{"formula": "amorphous multicomponent oxide with In, Ga and Zn cations in a mole ratio of 2:1:2", "case": "Ga atom (bonded to 4 O at 1.83 to 1.91 Å), melt-quench model no. 6, without defects", "xc": "LAK on r2SCAN geometries", "remark": "such values missed their lab check; a learned potential made the glass", "⁷¹Ga quadrupole coupling constant (C_Q) [MHz]": -14.1}